{"formula": "ZrMo2O8", "sg": "C2/c", "case": "-2.4% uniaxial strain along [010], other dimensions held", "xc": "r²SCAN", "lowest optical-branch frequency at the BZ center (negative for an imaginary mode) [cm-1]": 62.13, "average high-frequency dielectric constant": 4.641, "static refractive index n(0) averaged over directions": 2.154}
{"formula": "TaNiSi", "sg": "F-43m", "case": "at 20 GPa", "xc": "HSE06", "lowest optical-branch frequency at the BZ center (negative for an imaginary mode) [cm-1]": 277.1}
{"formula": "indium gallium aluminum antimonide (InGa₂Al₃Sb₆)", "sg": "P3m1", "case": "at 2 GPa", "xc": "MACE-MPA-0 (machine-learned potential)", "lowest optical-branch frequency at the BZ center (negative for an imaginary mode) [cm-1]": 27.03}
{"formula": "Mg2Pd3Sn2", "sg": "R3m", "xc": "PBEsol", "lowest optical-branch frequency at the BZ center (negative for an imaginary mode) [cm-1]": 64.06, "ρab (phonon-limited, 300 K) [micro-ohm cm]": 11.35, "c-axis resistivity due to electron-phonon scattering at 300 K [micro-ohm cm]": 15.59, "electron-phonon mass enhancement parameter λ": 0.388, "mean free path of electrons at 300 K [nm]": 11.12}